{"compound": "transition state in the aqueous oxidation of the Ge-Ge bond of Ge(GeH3)3-GeH3 (a cluster model of germanium) by H2O2 with F⁻", "system": "3 further explicit waters, etchant at 1 mol/L, its parts already together, one-step oxidation; at this point: 2 Ge-O bonds form, Ge-Ge breaks, O-O breaks and H transfer", "method": "ωB97M-V/SMD//B3LYP-D4", "Ge-Ge Wiberg bond order (bond to the leaving group)": 0.77, "IAO charge on the central Ge atom [e]": -0.05, "IAO partial charge of the leaving germanium atom [e]": 0.42, "Ge-O Wiberg bond order (forming bond)": 0.18}
{"compound": "transition state in the aqueous oxidation of the Ge-Ge bond of GeH2(GeH3)-GeH3 (a cluster model of germanium) by HO2⁻", "system": "2 further explicit waters, etchant at 1 mol/L, one-step oxidation; at this point: 2 Ge-O bonds form, Ge-Ge breaks, O-O breaks and H transfer", "method": "ωB97M-V/SMD//B3LYP-D4", "Ge-Ge Wiberg bond order (bond to the leaving group)": 0.70, "IAO charge on the central Ge atom [e]": 0.34, "IAO partial charge of the leaving germanium atom [e]": 0.32, "Ge-O Wiberg bond order (forming bond)": 0.36}
{"compound": "first intermediate in the aqueous cleavage of the Ge-Ge bond of Ge(OH)2F-GeH3 (a cluster model of germanium) by water", "system": "3 further explicit waters, in pure water, associative path; at this point: adduct", "method": "ωB97M-V/SMD//B3LYP-D4", "Ge-Ge Wiberg bond order (bond to the leaving group)": 0.90, "IAO charge on the central Ge atom [e]": 1.37, "IAO partial charge of the leaving germanium atom [e]": 0.25}
{"compound": "third transition state in the aqueous oxidation of the Ge-Ge bond of Ge(OH)2-Ge on an edge of a ten-atom cage cut from germanium and capped with H, as on a (100) face (a cluster model of germanium) by peracetic acid", "system": "3 further explicit waters, etchant at 1 mol/L, multistep oxidation; at this point: 2 Ge-O bonds form, Ge-Ge breaks and O-O breaks", "method": "ωB97M-V/SMD//B3LYP-D4", "remark": "probably too high, as this functional overestimates saddles with a long O-O bond", "Ge-Ge Wiberg bond order (bond to the leaving group)": 0.69, "IAO charge on the central Ge atom [e]": 0.97, "IAO partial charge of the leaving germanium atom [e]": 0.09, "Ge-O Wiberg bond order (forming bond)": 0.06}